| Formula | Symmetry | System | Functional | Remark | Result |
|---|---|---|---|---|---|
| cubic gallium arsenide | No. 216 | As vacancy at the Ga core of the perfect 60° dislocation, Burgers vector 1/2⟨110⟩, line along ⟨110⟩, glide plane (111), core structure: glide set, with a 5/7 ring and a single period, one defect per 16.0 Å of line | HSE06 on r²SCAN geometries | the same calculation in r2SCAN missed its lab check in Si; includes the potential of a charged line, which depends on the cell | binding energy to the dislocation (positive = attractive) for a mid-gap Fermi level, charge state -1 at the core and +1 in the bulk 2.03 eV; defect–dislocation interaction energy at defect charge q = +1, with attraction counted as positive 1.37 eV; defect–dislocation interaction energy at defect charge q = -1, with attraction counted as positive 2.27 eV |
| cubic indium phosphide | No. 216 | Cu on In's site at the P core of the perfect 60° dislocation, Burgers vector 1/2⟨110⟩, line along ⟨110⟩, glide plane (111), core structure: glide set, with a 5/7 ring and a single period, one defect per 16.7 Å of line | r2SCAN meta-GGA | this method missed its lab check in Si; the core shifts or is rebuilt, so it depends on the defects' spacing; includes the potential of a charged line, which depends on the cell | segregation energy to the dislocation with E_F at VBM + 0.53 eV, sign chosen so that positive means attraction 1.60 eV; segregation energy to the dislocation with E_F at VBM + 0.89 eV, sign chosen so that positive means attraction 0.44 eV |
| hexagonal gallium nitride | No. 186 | Li on Ga's site at the perfect basal screw dislocation, Burgers vector 1/3⟨11-20⟩, line along ⟨11-20⟩, core structure: shuffle set, in the middle of a six-membered ring, one defect per 12.7 Å of line | r2SCAN meta-GGA | this method missed its lab check in Si | segregation energy to the dislocation with E_F at VBM + 0.16 eV, sign chosen so that positive means attraction 1.62 eV; segregation energy to the dislocation with E_F at VBM + 2.15 eV, sign chosen so that positive means attraction 0.98 eV |
| hexagonal silicon carbide | No. 186 | Cr on Si's site at the Si core of the Frank partial of vacancy type, 4H polytype, b = 1/4[0001], u = ⟨11-20⟩, stacking-fault plane (0001), lowest-energy core model found, linear defect density 1 per 12.3 Å | r2SCAN meta-GGA | this method missed its lab check in Si | binding energy to the dislocation (positive = attractive) for a mid-gap Fermi level, charge state -1 at the core and 0 in the bulk 1.26 eV; defect–dislocation interaction energy at defect charge q = 0, with attraction counted as positive 1.15 eV; defect–dislocation interaction energy at defect charge q = -1, with attraction counted as positive 2.17 eV |
| cubic silicon | No. 227 | interstitial Pd at the 90° Shockley partial, Burgers vector 1/6⟨112⟩, line along ⟨110⟩, glide plane (111), core structure: glide set, with the single-period reconstruction, one defect per 15.4 Å of line | HSE06 on r²SCAN geometries | the same calculation in r2SCAN missed its lab check; the clean core has a lower form, which was corrected for | segregation energy to the dislocation with E_F at VBM + 0.1 eV, sign chosen so that positive means attraction 0.85 eV; segregation energy to the dislocation with E_F at VBM + 0.98 eV, sign chosen so that positive means attraction 0.85 eV |
| cubic germanium | No. 227 | As on Ge's site at the perfect screw dislocation, Burgers vector 1/2⟨110⟩, line along ⟨110⟩, core structure: glide set, reconstructed with a double period, one defect per 16.1 Å of line | dielectric-dependent r²SCAN hybrid on r²SCAN geometries | the same calculation in r2SCAN missed its lab check in Si; the clean core has a lower form, which was corrected for; an electronic state is unsure | dislocation binding energy (positive = attractive), E_F at 48% of the gap above the VBM, charge 0 at the core and +1 in the bulk 0.23 eV |
| W | Im-3m | Cu on W's site at the ⟨100⟩ edge dislocation, Burgers vector ⟨100⟩, line along ⟨011⟩, glide plane (011), one defect per 8.9 Å of line | r²SCAN on PBEsol geometries | this method missed its lab check | segregation energy to the dislocation, sign chosen so that positive means attraction 2.21 eV |
| hexagonal aluminum nitride | No. 186 | interstitial Na at the threading mixed (a+c) dislocation, b = 1/3⟨11-23⟩, line direction [0001], slip plane (1-100), lowest-energy core found, one defect every 10.0 Å along the line | dielectric-dependent r²SCAN hybrid on r²SCAN geometries | the same calculation in r2SCAN missed its lab check in Si; the core shifts or is rebuilt, so it depends on the defects' spacing; may not be converged with the cell's size | defect–dislocation interaction energy at defect charge q = +1, with attraction counted as positive 4.13 eV |